| Crystal | Space group | Method | C44 [GPa] | Poisson's ratio (Hill) | Longitudinal sound speed in the polycrystalline material [km/s] | Transverse wave speed cT in a polycrystalline solid [km/s] | Debye temperature ΘD from the average sound velocity [K] |
|---|---|---|---|---|---|---|---|
| CdCuGe2P4 | I-4, tetragonal | PET-OMat-S (machine-learned potential) | 39.96 | 0.314 | 5.051 | 2.632 | 317.8 |
| In3Ga2AsBi4 | R3m, rhombohedral | PET-MAD-S 1.6 (machine-learned potential) | 18.34 | 0.279 | 3.147 | 1.743 | 178.9 |